Computed values

## wurtzite GaN with 25% Ca and 12.5% Nb on the cation sublattice, stress-free, one quasi-random Ga30Ca12Nb6N48 cell, single domain
DFT-HSE06 results
remark: the same calculation in r2SCAN+rVV10 missed its lab check
piezoelectric charge constant d31: -2.5 pm/V
piezoelectric charge constant d15: -6.9 pm/V

## polar orthorhombic ZrO2 (space group Pca2_1) with 6.25% of the cations replaced by Y and 6.25% by V, stress-free, one quasi-random Zr28Y2V2O64 cell, single domain, axis 1 the long one and 3 along the polarization as counted from fluorite
DFT-PBEsol results
remark: not checked against measurements; uncertain, as one strain is very soft
piezoelectric charge constant d31: -3.1 pm/V
piezoelectric charge constant d32: -3.9 pm/V
piezoelectric charge constant d15: 11.7 pm/V
piezoelectric charge constant d24: 12.6 pm/V

## polar orthorhombic ZrO2 (space group Pca2_1) with 3.12% of the cations replaced by Si and 3.12% by Ti, stress-free, one quasi-random Zr30SiTiO64 cell, single domain, axis 1 the long one and 3 along the polarization as counted from fluorite
DFT-r2SCAN results
remark: not checked against measurements; the polar phase is strongly distorted
piezoelectric charge constant d31: -0.4 pm/V
piezoelectric charge constant d32: -4.5 pm/V
piezoelectric charge constant d15: -4.5 pm/V
piezoelectric charge constant d24: 19.6 pm/V